First-principles data

CoNi$_2$AgAl$_4$ (space group P4/mmm, tetragonal), Ni$_\text{Ag}^{0}$ center, cell size N$_{atoms}$ = 32 by r2SCAN+rVV10 -> average DOS within approximately ±0.4 eV of the Fermi level 0.336 states/eV per atom, spin polarisation in the vicinity of the Fermi level -11.82 %, largest on-site spin moment 1.145 μ_B
SnGe (space group R3m), Sb substituting for Sn (site 1 of 4), 1 in 16 by GGA-PBEsol -> average DOS within approximately ±0.4 eV of the Fermi level 0.161 states/eV per atom
FePt$_2$Zn (space group P4/mmm, tetragonal) by r²SCAN -> average DOS within approximately ±0.4 eV of the Fermi level 0.425 states/eV per atom, spin polarisation in the vicinity of the Fermi level -45.94 %, largest on-site spin moment 3.348 μ_B
MgLa$_3$In$_{12}$ (space group P4/mmm, tetragonal), Sr$_\text{La}$ center (site 1 of 2), on 1 of 6 sublattice sites by r²SCAN -> average DOS within approximately ±0.4 eV of the Fermi level 0.418 states/eV per atom
Zr$_2$Nb$_3$Fe (space group R$\bar{3}$m, rhombohedral) by WC -> average DOS within approximately ±0.4 eV of the Fermi level 0.953 states/eV per atom
fluorite-type PtSn$_2$ (space group Fm$\bar{3}$m, cubic), Au$_\text{Pt}$ center, on 1 of 8 sublattice sites by DFT-LDA -> average DOS within approximately ±0.4 eV of the Fermi level 0.383 states/eV per atom
A15 niobium-germanium, Sc$_\text{Ge}$ center, x_Sc = 6.25% by HSE -> average DOS within approximately ±0.4 eV of the Fermi level 0.799 states/eV per atom
InGaAlTe4 (space group I-4) by r²SCAN (remark: doubtful: it relaxed to a cell whose proportions differ from the given one's by over 8%) -> average DOS within approximately ±0.4 eV of the Fermi level 0.270 states/eV per atom, excess enthalpy over a mechanical mixture of I$\bar{4}$2m In$_2$AlTe$_4$ and I$\bar{4}$2m Ga$_2$AlTe$_4$ -8.791 meV per atom
HfZrTaSi$_6$ (space group P2, monoclinic), V$_\text{Hf}^{0}$ center, cell size N$_{atoms}$ = 36 by r²SCAN -> average DOS within approximately ±0.4 eV of the Fermi level 0.312 states/eV per atom
NbW2S3Se3 (space group P3m1), neutral S vacancy (site 3 of 3), 36-atom cell by rVV10 -> average DOS within approximately ±0.4 eV of the Fermi level 0.320 states/eV per atom
MoPtNi$_4$ (space group F$\bar{4}$3m, cubic), V$_\text{Pt}^{0}$ center, cell size N$_{atoms}$ = 24 by HISS -> average DOS within approximately ±0.4 eV of the Fermi level 0.622 states/eV per atom
TiCuAl$_4$ (space group I4/mmm, tetragonal) by rSCAN -> average DOS within approximately ±0.4 eV of the Fermi level 0.738 states/eV per atom
niobium diselenide (space group Cm, monoclinic), As$_\text{Se}$ center (site 2 of 2), on 1 of 24 sublattice sites by BEEF-vdW (remark: doubtful: the cells may differ in a second way, such as a distortion that only some of them made, so their differences needn't come from the stated change) -> average DOS within approximately ±0.4 eV of the Fermi level 0.680 states/eV per atom
Ta$_2$CoSi$_2$ (space group C2/m, monoclinic), Pt$_\text{Co}$ center, on 1 of 6 sublattice sites by mBEEF -> average DOS within approximately ±0.4 eV of the Fermi level 0.457 states/eV per atom
Ta$_2$W$_4$Mo (space group Cm, monoclinic), Mo$_\text{Ta}^{0}$ center (next to 1 Mo, 2 Ta and 5 W), cell size N$_{atoms}$ = 28 by r2SCAN+SOC -> average DOS within approximately ±0.4 eV of the Fermi level 0.395 states/eV per atom
C15 LuRh$_2$ by mBEEF -> average DOS within approximately ±0.4 eV of the Fermi level 0.697 states/eV per atom